Simulation summary

Within the study of adsorption in HSE06 (starting from r2SCAN's structures), the Al₂PdSr₂ (100) surface (Immm) is found to have an E_ads(O) from HSE06 of -2.409 eV.
K2AgVSe4 (Fddd) was studied in DFT-HSE06, where its calculated Eg (direct) equals 2.00 eV.